First-principles data

initially bare m-HfO2(-111) after adsorption of 6.9 HF/nm², 1.31 nm² slab cell
functional: HSE06//r2SCAN+rVV10
remark: a rebuilt layer, which a real surface needn't reach
vacuum-referenced valence-band maximum (VBM) of the slab: -8.07 eV
CBM of the slab vs. vacuum: -2.52 eV

methylated amorphous SiO2 with 2.8 Si-CH3/nm² and 1.4 OH/nm² (model of SiOCH), full inhibitor layer of isopropanol (bound by iPrOH + OH* → C3H7O* + H2O), grafting density 0.7 molecules/nm², 1.45 nm² simulation cell
functional: r2SCAN+rVV10
remark: another form might fill its gaps; one patch of a glass that a learned potential made; the slab may have a lower form; this layer may not form
slab E_HOMO (vacuum level = 0): -7.24 eV
LUMO energy of the slab relative to the vacuum level: -1.34 eV

silicon (100)-(2×1) with a single hydrogen on each dimer atom, after adsorbing 2.5 HF per square nanometre, 1.18 nm² slab cell
functional: r2SCAN+rVV10
remark: a rebuilt layer, which a real surface needn't reach; this method missed its lab check on level shifts
vacuum-referenced valence-band maximum (VBM) of the slab: -5.56 eV
CBM of the slab vs. vacuum: -3.98 eV